Crystal & Space group & Theory & Remark & Calculated density [g/cm3] & measured \\
\hline
Se₂O₅ & P2₁/c & r2SCAN+rVV10 & - & 3.72 & - \\
SrCoRuO5 & C2/c & r2SCAN+U & elastically unstable & 5.29 & - \\
Zn₂PdSrSi & Imm2 & r2SCAN & - & 6.08 & - \\
SnGeO₃ & R-3 & r2SCAN & - & 4.76 & - \\
Zn2Ga3Sn & Cmcm & r2SCAN & elastically unstable & 6.86 & - \\
GaCuIrTa & F-43m & r2SCAN & elastically unstable & 14.4 & - \\
NaClO₄ & Pnma & r2SCAN & - & 2.67 & NaClO4 (orthorhombic, Cmcm): density 2.5 g/cm³ (single crystal) \\
GaNiSr & P4/nmm & r2SCAN & - & 5.17 & - \\
SnP3O9 & P-6c2 & r2SCAN & - & 2.92 & - \\
VBaF₅ & C2/c & r2SCAN+U & - & 3.73 & - \\
BiTaP₄O₁₄ & P2₁/c & r2SCAN & - & 3.99 & - \\
La4RuTe3 & P2/c & r2SCAN+rVV10 & - & 6.56 & - \\
HgC₁₀N₂H₈Br₂ & Cmmm & r2SCAN+rVV10 & - & 3.02 & - \\
SnAu₄La₂Ge₃ & P-4m2 & r2SCAN & - & 10.6 & - \\
HfSn & P213 & r2SCAN & elastically unstable & 11 & - \\
Au₃Cu₂Ge & P4/mmm & r2SCAN & elastically unstable & 13.9 & - \\
YBi5 & Cmmm & r2SCAN+rVV10 & - & 10.3 & - \\
InCo₂Ti₂ & P4/mbm & r2SCAN & - & 7.41 & - \\
Li2Pt & P6/mmm & r2SCAN & - & 8.68 & - \\
RhBaSbF & P4/nmm & r2SCAN & - & 6.89 & - \\
Ca₃P₁₄ & P2₁/c & r2SCAN & - & 2.38 & - \\
Sn₂FeZr₆ & P-62m & r2SCAN & - & 7.19 & - \\
SnIn₇Sr₂ & P-4m2 & r2SCAN & elastically unstable & 6.13 & - \\
AgLa₅Te₈ & I-4 & r2SCAN+rVV10 & - & 6.78 & - \\